First-principles data

Formula, Symmetry, System, Functional, Result
D03 Fe₃Ga, -, "gallium-site mercury, site fraction 1/8", GGA-PBEsol, substitution energy 2.2 eV
scandium aluminum oxide Sc₃AlO, Pmmm, -, BEEF-vdW, cell volume per atom 17 Å^3/atom
intermetallic Ti₄Pd₄Au₃, I4/mmm, -, r²SCAN, D(E) averaged from about 0.4 eV below to about 0.4 eV above EF 0.629 states/eV per atom
Ti4Cu3O12, Im-3, "Hf substituting for Ti, 1 in 8", r2SCAN+SOC, D(E) averaged from about 0.4 eV below to about 0.4 eV above EF 0.303 states/eV per atom
intermetallic Ta₃NbZn₁₂, P6̄m2, -, SevenNet-l3i5 (machine-learned potential), elastic tensor component C44 18.38 GPa; ω_max(Γ) of the simulation cell 213.1 cm^-1; mixing enthalpy with respect to P6̄m2 TaZn₃ and P6̄m2 NbZn₃ -0.990 meV/atom; Voigt-Reuss-Hill Poisson ratio ν_VRH 0.437
intermetallic Mg₂RhAu, Fm3̄m, "rhodium-site manganese, site fraction 1/8", PET-OMat-S (machine-learned potential), substitution energy 1.6 eV
vanadium boride VB₃, C2/m, -, HSE, D(E) averaged from about 0.4 eV below to about 0.4 eV above EF 0.138 states/eV per atom
BeGeN2, Pna21, "(010) surface, 11.8 Å film", r²SCAN, IP 6.3 eV